First-principles data

DyTi2Co2 (I4/mmm)
functional: LDA+U
computed VBM–CBM gap: 0.00 eV